First-principles data

ordered Ga0.5Al0.5N in P3m1, (11-20) face, 7.9 Å thick film / PBEsol / IP 5.76 eV